Computed values

Calculations on neutral antisite Mo on the S sublattice (next to 1 Re and 2 Ta) in a sheet of tantalum molybdenum rhenium sulfide (TaMoReS6) (27 atoms per supercell, pure elements as reference) with LDA (remark: doubtful: it includes the strain energy of another functional's geometry) yield an E_form of 6.29 eV.
With r2SCAN+rVV10, we obtain for the (001) surface of NbMn4P2 (space group P42/mnm) (9.0 Å film) a computed E_gap of 0.00 eV.
Calculations on a sheet of VTeSe4 (space group P-1) (1-layer) with r2SCAN+D3(BJ) yield an ionization potential of 5.16 eV.
Calculations on Na5InO4 (space group Pmmn) with r²SCAN yield a computed minimum vertical band gap of 2.353 eV.
With r2SCAN+D3(BJ)-ATM, we obtain for a neutral C vacancy in titanium gallium carbide (Ti3GaC) (space group Cmmm) (30 atoms per supercell, pure elements as reference) an E_form of 2.66 eV.
With PBEsol, we obtain for manganese beryllium selenide (MnBe3Se4) (space group P-43m) (remark: not the ground state) a K0 of 72 GPa.
With r²SCAN, we obtain for barium indium tin hydride (BaInSnH) (space group P3m1) a V/N of 26.8 A^3/atom.
With SCAN+rVV10, we obtain for P on the C site (next to 3 V and 3 Zr) in zirconium vanadium indium carbide (Zr3VIn2C2) (space group P3m1) (1/8 substitution) (remark: doubtful: it includes the strain energy of another functional's geometry) a ΔE_sub of -0.62 eV.
With BLYP, we obtain for Zn2SiO4-V (space group Imma) (remark: doubtful: it includes the strain energy of another functional's geometry) a formation enthalpy of -2.09 eV/atom. In experiments on Zn2SiO4 (willemite, R-3), the formation enthalpy is -1636.5 kJ/mol (298 K).
Calculations on K2H2VOF5 (space group C2/c) with r²SCAN yield a maximum local spin moment of 1.622 μB.
Calculations on hafnium niobium tungsten carbide (Hf4NbW3C6) (space group P1) with PET-OMAD-S (machine-learned potential) yield a V/N of 12.7 A^3/atom.
With HSE06, we obtain for scandium gallium aluminum nitride (Sc2Ga3AlN6) (space group C2/m) a V/N of 9.8 A^3/atom.